Simulation summary

r2SCAN+rVV10 + harmonic transition-state theory on rescaled r2SCAN geometries and vibrations run on Ru [P63/mmc], P migration by the interstitial mechanism, in the fastest direction, along [001], under 1 bar each of PH3 and H2, as if the solution stayed dilute and no compound formed (remark: not checked against measurements; the small cell strains the interstitial, raising its energy; the small cell strains the saddle, raising its energy) finished: log10 P (permeability in atoms/m/s, T = 100 °C) = -33.9, log10 P (permeability in atoms/m/s, T = 400 °C) = -8.7, log10 P (permeability in atoms/m/s, T = 800 °C) = 3.2
r2SCAN + harmonic transition-state theory run on W [Im-3m], H_i migration, 1 × 10⁵ Pa H2, excl. tunneling, ideal dilute solution assumed with no compound forming (remark: this method missed its lab check on activation energies) finished: log10 P (permeability in atoms/m/s, T = 100 °C) = 2.7, log10 P (permeability in atoms/m/s, T = 400 °C) = 10.1, log10 P (permeability in atoms/m/s, T = 800 °C) = 13.5